Simulation summary

compound & symmetry & case & method & result \\
\hline
tetragonal Li$_4$RuO$_4$ & I4/m & - & BEEF-vdW & average DOS within approximately ±0.2 eV of the Fermi level 0.358 states/eV per atom; spin polarization P close to the Fermi level 85.41 %; maximum atom-resolved spin moment 1.964 μ_B \\
hexagonal YZnSn & P6$_3$/mmc & +1% biaxial strain in the (0001) plane & AM05 & average DOS within approximately ±0.2 eV of the Fermi level 0.471 states/eV per atom \\
tetragonal TiNi$_2$Pd$_2$Cu$_3$ & P4mm & on the lattice of MnNi2Pd2Cu3 & DFT-PBEsol & average DOS within approximately ±0.2 eV of the Fermi level 0.316 states/eV per atom \\
MoPd & Pm-3m & - & DFT-r2SCAN & average DOS within approximately ±0.2 eV of the Fermi level 1.635 states/eV per atom; average v$_F$ 3.529 10⁵ m/s; E − E(Pmma) 528.7 meV per atom \\
orthorhombic Mn$_3$Au$_5$ & Cmmm & at 6 GPa & SOGGA & average DOS within approximately ±0.2 eV of the Fermi level 0.511 states/eV per atom; spin polarization P close to the Fermi level -36.20 %; maximum atom-resolved spin moment 3.926 μ_B \\
orthorhombic VCrB$_2$ & Amm2 & +2.25% biaxial strain in the (001) plane, other dimensions held & DFT-PBEsol & average DOS within approximately ±0.2 eV of the Fermi level 0.596 states/eV per atom; average v$_F$ 3.329 10⁵ m/s; E$_{strain}$ 18.78 meV per atom; mean in-plane stress σ$_∥$ (positive = tensile) 15.05 GPa \\
Y2CoNi4Si3 & P-4m2 & -2% uniaxial strain along [100] & DFT-r2SCAN & average DOS within approximately ±0.2 eV of the Fermi level 0.627 states/eV per atom; spin polarization P close to the Fermi level -11.07 %; maximum atom-resolved spin moment 1.913 μ_B; E$_{strain}$ 3.570 meV per atom; uniaxial stress σ (positive in tension) -3.556 GPa \\
rhombohedral Ag$_3$InSe$_2$ & R32 & - & DFT (LDA) & average DOS within approximately ±0.2 eV of the Fermi level 0.147 states/eV per atom \\
orthorhombic Zr$_3$GeAs & Cmcm & - & LDA (VWN) & average DOS within approximately ±0.2 eV of the Fermi level 0.750 states/eV per atom \\
cubic Hg$_7$In & Fm-3m & - & DFT-PBEsol & average DOS within approximately ±0.2 eV of the Fermi level 0.284 states/eV per atom; elastic constant C$_{11}$ 29.18 GPa; elastic constant C$_{12}$ 36.62 GPa; elastic constant C$_{44}$ 7.49 GPa \\
rhombohedral Sc$_3$Co$_4$Zn & R-3m & - & MS1 & average DOS within approximately ±0.2 eV of the Fermi level 0.478 states/eV per atom \\
hexagonal MoTaS$_2$Se$_2$ & P-6m2 & +1.6% biaxial strain in the (0001) plane, other dimensions held & r²SCAN+rVV10 & average DOS within approximately ±0.2 eV of the Fermi level 0.456 states/eV per atom \\
HfMnCoRh & F-43m & - & AM05 & average DOS within approximately ±0.2 eV of the Fermi level 0.538 states/eV per atom; average v$_F$ 3.123 10⁵ m/s; spin polarization P close to the Fermi level 10.36 %; maximum atom-resolved spin moment 3.674 μ_B \\
C2GeSi & R3m & -3% biaxial strain in the (0001) plane & mBEEF & average DOS within approximately ±0.2 eV of the Fermi level 0.197 states/eV per atom \\
tetragonal Mo$_2$VSi$_2$ & P4/mbm & +2.4% biaxial strain in the (001) plane & LAK & average DOS within approximately ±0.2 eV of the Fermi level 0.703 states/eV per atom \\
Ca2IrNi3P4 & P-4m2 & at 16 GPa & DFT-HSE06 & average DOS within approximately ±0.2 eV of the Fermi level 0.295 states/eV per atom \\
Ag2Te2S & C2/m & +3% uniaxial strain along [010], other dimensions held & DFT-PBEsol & average DOS within approximately ±0.2 eV of the Fermi level 0.452 states/eV per atom; E$_{strain}$ 4.579 meV per atom; uniaxial stress σ (positive in tension) 1.821 GPa \\
tetragonal PdPt$_2$Al & P4/mmm & - & DFT-r2SCAN & average DOS within approximately ±0.2 eV of the Fermi level 0.729 states/eV per atom; average v$_F$ 3.976 10⁵ m/s; G$_{VRH}$ 84.35 GPa; isotropic Young's modulus in the Voigt–Reuss–Hill (VRH) scheme 225.0 GPa; elastic constant C$_{11}$ 306.6 GPa; elastic constant C$_{12}$ 188.8 GPa \\
cubic Ti$_6$RhPd & Pm-3 & - & MS-PBEl & average DOS within approximately ±0.2 eV of the Fermi level 1.399 states/eV per atom \\
monoclinic IrPb$_2$ & C2/m & - & revTPSS & average DOS within approximately ±0.2 eV of the Fermi level 0.528 states/eV per atom \\
trigonal Ni$_3$CuAl$_6$ & P3m1 & - & r²SCAN+rVV10 & average DOS within approximately ±0.2 eV of the Fermi level 0.224 states/eV per atom \\
monoclinic NiSbSe$_4$ & C2/m & at 2 GPa & DFT-HSE06 & average DOS within approximately ±0.2 eV of the Fermi level 0.484 states/eV per atom \\
PtAu & Pm-3m & - & TPSS & average DOS within approximately ±0.2 eV of the Fermi level 0.781 states/eV per atom; average v$_F$ 4.342 10⁵ m/s \\
monoclinic FeCo$_3$B$_4$ & Pm & -2.25% uniaxial strain along [010] & DFT (LDA) & average DOS within approximately ±0.2 eV of the Fermi level 0.572 states/eV per atom; spin polarization P close to the Fermi level -39.05 %; maximum atom-resolved spin moment 0.793 μ_B \\